Task: estimate the DFT-PBEsol result for tetragonal Np2Se5 (P42/nmc, no. 137) (remark: doubtful: the k-mesh, or the interpolation on it, may be too coarse).
Answer: largest spin moment on one atom 3.197 μB

Q: What does r2SCAN+D4 give for orthorhombic CsHgZnSe2 (Cmme, no. 67)?
A: The volume is 32 Å³ per atom.

Q: What does DFT-PBEsol give for cubic Sc3Te4 (I-43d, no. 220) (constrained to the Np3Te4 lattice)?
A: The mean distance to the nearest neighbour is 2.947 Å and the mean distance from the Sc site to its 8 nearest neighbours is 3.174 Å.

Task: estimate the DFT (LDA) result for monoclinic Ni3AgSb2Bi (Cm, no. 8) (-0.75% [001] uniaxial strain).
Answer: density of states within about 0.2 eV of the Fermi level 0.445 states/eV per atom

Task: estimate the HSE12s result for tetragonal PdNiInSn (P4mm, no. 99) (-3.6% [001] uniaxial strain).
Answer: calculated band gap 0.0 eV

Task: estimate the DFT-r2SCAN result for Ru3Sn4 (R-3m).
Answer: bulk modulus 152 GPa

Task: estimate the DFT-PBEsol result for Nb3W4Mo (P4/mmm).
Answer: bulk modulus 265 GPa

Task: estimate the DFT-HSE06 result for cubic Rb3CoH6 (Fm-3m, no. 225).
Answer: calculated band gap 4.4 eV

Q: What does SevenNet-0 (machine-learned potential) give for orthorhombic Sc2Ni3 (Cmce, no. 64)?
A: The shear modulus (Hill average) is 28.24 GPa, the Young's modulus (Hill average) is 78.12 GPa, the Poisson's ratio (Hill average) is 0.383, the longitudinal speed of sound in a polycrystal is 5.085 km/s, the transverse speed of sound in a polycrystal is 2.213 km/s and the elastic Debye temperature is 299.6 K.

Q: What does r2SCAN+rVV10 give for tetragonal Bi2LaAlO6 (P4/mmm, no. 123)?
A: The density of states within about 0.2 eV of the Fermi level is 0.063 states/eV per atom.

Task: estimate the PET-MAD-S 1.6+D3(BJ) (machine-learned potential) result for triclinic C4H6Cl10Ge4 (P-1, no. 2).
Answer: bulk modulus 9 GPa

Task: estimate the DFT-r2SCAN result for monoclinic InScGe2O7 (C2, no. 5) (33% unlike-species pairs, C2 ordering).
Answer: energy relative to the C2 order with 100% unlike pairs 1.871 meV/atom

Q: What does PET-OMat-S (machine-learned potential) give for Ti6CoZn (I4/mmm)?
A: The lowest optical phonon at the zone centre (negative if imaginary) is 116.7 cm⁻¹.

Q: What does GFN1-xTB (tight binding) give for cubic ZnRh7 (Fm-3m, no. 225)?
A: The lowest optical phonon at the zone centre (negative if imaginary) is 76.46 cm⁻¹.

Q: What does GW (G0W0 from r2SCAN) give for BeZnSiGeAs4 (P1)?
A: The calculated band gap is 1.4 eV.

Q: What does EAM (force field) give for cubic W4Ta3Mo9 (Pm-3m, no. 221) ((110) plane strained biaxially by +2.4%, remaining dimensions unchanged)?
A: The energy relative to the unstrained cell is 33.97 meV/atom and the mean in-plane stress, positive in tension is 13.36 GPa.